Computed values

At the MACE-MPA-0 (machine-learned potential) level, AgBiSb2Te4 in I4/mmm shows a volume per atom of 31.2 Å3/atom.

At the SevenNet-l3i5 (machine-learned potential) level, FeCo4 in R-3m shows a lowest zone-center optical phonon frequency (negative if imaginary) of 141.1 cm-1.

According to HISS, NiAuIn2 (11-20) in P-3m1, No. 164 (6.2 Å slab) (remark: doubtful) has an E_vac − E_F of 4.35 eV.

At the hybrid DFT (HSE06) level, Y6SbTe3S2 in C2/m, No. 12 shows a DOS near E_F (about ±0.4 eV) of 0.350 states/eV per atom.